[r2SCAN] InVSe2 in P-6m2, (11-20) surface, 9.8 Å film: density of states within about 0.2 eV of the Fermi level = 0.436 states/eV per atom